First-principles data

Task: estimate the DFT-HSE06 result for LiFe2I6 in C2/c.
Answer: computed bandgap 1.99 eV

Task: estimate the DFT-r2SCAN result for BaPd₂Sn in Pmmn.
Answer: computed bandgap 0.00 eV

Q: What does an optimally tuned hybrid give for phosphorus pentafluoride in P6₃/mmc?
A: The computed bandgap is 14.80 eV.

Q: What does DFT-HSE06 give for SrGeSe₂ in Pmc2₁?
A: The computed bandgap is 1.17 eV.

Q: What does evGW0 give for Y₂O₂(O₂) in C2/m?
A: The computed bandgap is 6.83 eV.

Q: What does DFT-HSE06 give for NaSr₄B₃N₆ in Im3̄m?
A: The computed bandgap is 3.11 eV.

Task: estimate the DFT-HSE06 result for Li₃HgN in Pm3̄m.
Answer: computed bandgap 0.00 eV

Task: estimate the DFT-HSE06 result for Cr₂Ta₂O₁₁ in R3̄m.
Answer: computed bandgap 3.27 eV